Calculated properties

DFT (r2SCAN) run on cubic Ti3Si (Pm-3m, cubic) finished: volume = 15.5 Å3/atom